## gadolinium tungsten nickel boride GdWNiB6 (No. 44)
r2SCAN results
largest atom-resolved magnetic moment: 6.99 μB
volume magnetization μ0M: 0.00 T
absolute value of the spin polarization at EF: 0.0 %
FM stabilisation energy against the most favourable competing order: -9 meV per magnetic atom

## lithium dysprosium sulfide Li3DyS3 (No. 6)
r2SCAN results
remark: 4f moments left out
net magnetic moment μ: 0.00 μB per atom

## Na3CaZnFe3O8 (P-4)
r2SCAN results
calculated band gap: 2.42 eV

## HNbO4V (No. 4)
r²SCAN+rVV10 results
E_f: -2.41 eV/atom

## Li2In3 intermetallic (No. 83)
PBEsol, from the elastic constants results
polycrystalline P-wave velocity VP: 3.33 km s⁻¹
S-wave velocity VS of the polycrystalline aggregate: 1.80 km s⁻¹
ΘD (elastic): 217 K

## ordered Cs0.2Li0.8F (No. 216)
HSE06 results
E_f: -2.82 eV/atom

## TiNi2Be3 (Pmn21)
r2SCAN results
atomic volume: 9.8 Å^3/atom

## B6O23Si7 (No. 46), compare: mixture
LDA results
DFT-LDA atomic volume: 23.42 Å^3/atom
formation energy in the local density approximation: -2.879 eV/atom

## Pb2HfO4 (Aea2)
r²SCAN+rVV10 results
atomic volume: 15.6 Å^3/atom

## calcium tungsten molybdenum oxide CaWMoO7 (No. 1)
HSE06 results
calculated smallest valence-to-conduction band separation at the same k-point: 3.17 eV

## LaAuIn intermetallic (No. 187)
r2SCAN results
crystallographic density Dx: 9.57 g/cm^3
cohesive energy: 4.08 eV/atom
density of states at the Fermi level: 0.45 per eV per atom

## barium thulium oxide BaTm2O4 (No. 227)
r²SCAN+rVV10 results
atomic volume: 16.6 Å^3/atom

## AuCu3-type ScIn3 (Pm-3m)
r2SCAN results
E_f: -0.40 eV/atom

## baddeleyite-type NbON (P21/c)
r2SCAN results
crystallographic density Dx: 6.35 g/cm^3
E_compound − E_competing phases: -68 meV/atom
cohesive energy: 6.68 eV/atom

## cesium iron fluoride Cs2FeF6 (No. 139)
r²SCAN+U results
remark: the magnetic order is undecided
largest atom-resolved magnetic moment: 3.29 μB
volume magnetization μ0M: 0.26 T
FM stabilisation energy against the most favourable competing order: 0.0 meV per magnetic atom

## lithium cobalt manganese oxide LiCoMn2O6 (No. 146)
r²SCAN+U results
atomic volume: 8.9 Å^3/atom